{"formula": "Cs3RbO4", "sg": "C2", "xc": "HSE06", "remark": "doubtful: it includes the strain energy of another functional's geometry", "energy of mixing from CsO and RbO in the Cmce structure [meV/atom]": 4.209}